First-principles data

crystal, system, method, remark, "log10 surface reaction rate constant (s⁻¹, from the adsorbed state, 300 °C)", "log10 surface reaction rate constant (s⁻¹, from the adsorbed state, 400 °C)"
silicon (111) surface with one Si–H bond per top-layer atom, "reaction Si-H* + AlCl3 → Si-AlCl2* + HCl (ligand exchange on a hydrogen-ended surface), 1.15 nm² cell", transition-state theory on HSE06-D3(BJ)//r2SCAN+rVV10 with a ωB97M-V cluster correction, not checked against measurements, -2.5, -0.2